Compound	Symmetry	Functional	Calculated band-gap energy [eV]
BiCuF6	R-3	DFT-HSE06	2.09